{"compound": "monoclinic Y7Ga3N2", "space_group": "P2/m, no. 10", "system": "Al_Ga (16-fold site), 1 out of 6", "method": "r²SCAN+D3(BJ)-ATM+SOC", "electronic density of states near the Fermi level (within about 0.4 eV) [states/eV per atom]": 0.398}
{"compound": "orthorhombic ZrIBr2", "space_group": "Cmcm, no. 63", "system": "Se_Br, 1 out of 16", "method": "rVV10", "ΔE_sub [eV]": 0.4}
{"compound": "orthorhombic Ta8Pt", "space_group": "Fmmm, no. 69", "method": "r²SCAN+SOC", "cell volume per atom [Å³/atom]": 18}
{"compound": "rhombohedral IrNi(10-10) surface", "space_group": "R-3m, no. 166", "system": "slab thickness = 5.3 Å", "method": "r²SCAN+rVV10", "vacuum work function [eV]": 5.0}
{"compound": "KLaSiSe4", "space_group": "P21", "system": "neutral Se vacancy (site 2 of 4), 28-atom cell, from the pure elements", "method": "r²SCAN+D3(BJ)", "remark": "doubtful: it includes the strain energy of another functional's geometry", "formation enthalpy [eV]": 2.7}
{"compound": "BeCdGe2As4", "space_group": "I-4", "system": "Sb substituting for Ge (site 1 of 2), 1 in 10", "method": "DFT (PBEsol)", "remark": "doubtful: the moment doesn't fit the electron count, so bands are partly filled on this k-mesh", "net spin magnetic moment per cell [Bohr magnetons]": 0.564, "largest atomic spin magnetic moment [Bohr magnetons]": 0.039}
{"compound": "wolframite NiWO4", "method": "r2SCAN meta-GGA", "remark": "not the ground state", "total magnetic moment per atom [μB per atom]": 0.3}
{"compound": "Hg3ZnSe4", "space_group": "I-42m", "method": "HSE06 hybrid DFT", "conduction-band effective mass [mₑ]": 0.03}